Computed values

crystal; symmetry; method; E_f [eV per atom]
Ag6AsPS8; Pm; GGA-PBEsol; -0.1